DFT results

With HSE06, we obtain for SrEu4Mg (space group P4/mmm) (remark: without LO-TO splitting) a top optical phonon of 163 cm-1. Calculations on FeCo3Pt (space group P21/m) (under biaxial strain of +1.5% in the (001) plane, other dimensions fixed) with r²SCAN yield a net moment of 1.76 μB/atom.